trigonal Y3Sc2InN6 [No. 164], N_i^0 center, simulation box of 36 atoms | DFT-HSE06 | calculated energy gap between occupied and unoccupied states 0.000 eV | cell spin magnetic moment 1 Bohr magnetons | maximum atom-resolved spin moment 0.180 Bohr magnetons
trigonal MgPb2S3 [No. 164], P_S center (next to 3 Mg and 3 Pb), substitution level 1/12 | DFT (LDA) | calculated energy gap between occupied and unoccupied states 0.000 eV
AuTlS2 [P4/mbm], Ga substituting for Tl, 1 in 8 | DFT-PBEsol | calculated energy gap between occupied and unoccupied states 0.000 eV
gamma-GaSe [R3m], Ta substituting for Se (site 1 of 2), 12.5% Ta | HSEsol | calculated energy gap between occupied and unoccupied states 0.038 eV | cell spin magnetic moment 1 Bohr magnetons | maximum atom-resolved spin moment 0.768 Bohr magnetons
monoclinic Li2Ti6O13 [No. 12], N_O center (site 2 of 7), 7.69% N doping | PBE0 | calculated energy gap between occupied and unoccupied states 2.390 eV | cell spin magnetic moment 1 Bohr magnetons | maximum atom-resolved spin moment 0.618 Bohr magnetons
triclinic PbSnS2 [No. 1], In_Sn center (site 3 of 3), substitution level 1/6 | DFT-r2SCAN | calculated energy gap between occupied and unoccupied states 0.000 eV
monoclinic Zn2Si3O8 [No. 12], N_O center (site 1 of 4), substitution level 1/24 | HISS | calculated energy gap between occupied and unoccupied states 4.107 eV | cell spin magnetic moment 1 Bohr magnetons | maximum atom-resolved spin moment 0.709 Bohr magnetons
Sb2AsS2 [C2/m], Pt substituting for As, 1 in 6 | HSE06+D3(BJ) | calculated energy gap between occupied and unoccupied states 0.000 eV
413 MAX phase Ti4AlN3, Ta_Al center, 25% Ta doping | DFT-HSE06 | calculated energy gap between occupied and unoccupied states 0.000 eV
trigonal Ga8As7Sb [No. 156], As_i^0 center, simulation box of 48 atoms | DFT-HSE06 | calculated energy gap between occupied and unoccupied states 0.000 eV
trigonal SnGe14Si [No. 156], Si_Sn^0 center, simulation box of 64 atoms | TM | calculated energy gap between occupied and unoccupied states 0.000 eV
triclinic NiV2F12 [No. 2], Va_V^0 center, simulation box of 45 atoms | DFT-HSE06 | calculated energy gap between occupied and unoccupied states 1.625 eV | maximum atom-resolved spin moment 1.950 Bohr magnetons